{"compound": "BiSbSeTe2", "space_group": "R3m", "system": "sheet, 3 layers", "method": "PBEsol+D3(BJ)", "electron band mass [m_0]": 0.08}